With r2SCAN on HSE06 geometries, we obtain for a complex of Cd substituting for Ga and Cd substituting for Ga in gallium nitride (+1 charge state, S = 3/2, symmetry close to C1) a net spin magnetization summed over all Cd sites of 0.12 electrons, a net spin magnetization summed over all Ga sites of -0.09 electrons and a net spin magnetization summed over all N sites of 2.97 electrons. Calculations on Cd substituting for Si in beta-silicon nitride [P6₃/m] (0 charge state, spin-1, near-Cs symmetry) with r2SCAN on HSE06 geometries yield a net spin magnetization summed over all Cd sites of 0.04 electrons, a net spin magnetization summed over all N sites of 1.97 electrons and a net spin magnetization summed over all Si sites of -0.01 electrons. Calculations on Cd on In's site in bixbyite In2O3 [Ia-3] (charge +1, spin 1, on the In site with 6 O at a mean 2.19 Å, about C2 symmetry) with PBEsol on HSE06 geometries (remark: a lower, rearranged state exists) yield a net spin magnetization summed over all Cd sites of 0.11 electrons, a net spin magnetization summed over all In sites of -0.03 electrons and a net spin magnetization summed over all O sites of 1.92 electrons. With PBEsol on HSE06 geometries, we obtain for Cd substituting for Mg in magnesium oxide (charge +1, spin 1/2, about D2h symmetry) a net spin magnetization summed over all Cd sites of 0.12 electrons, a net spin magnetization summed over all Mg sites of 0.00 electrons and a net spin magnetization summed over all O sites of 0.88 electrons.